Simulation summary

## Ba2ScBiTi2O9 in Cmmm
r²SCAN results
volume: 13 Å3/atom

## Al3Fe3Mn2 in Pmmm
r²SCAN results
formation energy per atom: -0.2 eV atom⁻¹

## Sc4InN5 in I4/m
r²SCAN results
θD from the mean sound velocity: 768.5 K

## RaAs2O6 in P-31m
r²SCAN results
volume: 14 Å3/atom